Computed values

With DD-PBE0 on HSE06 geometries, we obtain for Au on Si's site next to Te on Si's site in diamond cubic Si (Fd-3m) (charge +1, spin 1, about C3v symmetry, nucleus: Si with 4 Si at 2.32 to 2.36 Å, 3.69 Å from the atom with the most spin, mean of 3 alike) (remark: the ground state is unsure; the isotropic part lacks core polarization) an isotropic ²⁹Si hyperfine coupling a of 2.52 MHz and an axial ²⁹Si hyperfine coupling b (A∥ = a + 2b) of -0.55 MHz.